dysprosium thulium sulfide (Dy₆TmS₈) (#225), (100) slab | RPBE | adsorption energy of N by RPBE 0.27 eV
BaRu3O9 (P21/m) | r2SCAN | formation energy -1.3 eV/atom
MgCdO2 (R-3m) | a fit to the RPA's screening (on r2SCAN's bands) | inverse range of the screening 1.45 Å⁻¹
intermetallic TmAuGa₂(110) slab (#63), slab: large | learned potential, on a structure that it relaxed and DFT didn't | adsorption energy of CO by a learned potential, on a structure that it relaxed and DFT didn't -0.55 eV
yttrium scandium chromium oxide (Y₈Sc₂₃CrO₄₈) (#3) | r2SCAN | density 4.24 g/cm³ | energy above competing phases 45 meV/atom | cohesive energy 7.09 eV/atom
actinium tin telluride (Ac₅SnTe₄) (#87), (001) slab | r2SCAN | adsorption energy of whole H2O in r2SCAN -0.80 eV
Hg₈Cd₇NbTe₈Se₈ (#1) | r2SCAN+rVV10 | volume 32 Å³/atom
CaTi2SnO6 (Amm2), (100) surface | PBEsol | surface energy 0.9 J/m2
BaZn2O3 (Cmcm), (001) surface | r2SCAN | ionization potential 5.0 eV
strontium zinc sulfide (Sr₂ZnS₃) (#62) | r2SCAN | formation energy -1.9 eV/atom
lanthanum zinc oxide (La₂Zn₂O₅) (#62) | HSE06 | volume 14 Å³/atom
AgCu2SbSe4 (I-42m) | HSE06 | calculated least direct gap 0.28 eV | calculated band gap with spin-orbit coupling 0.21 eV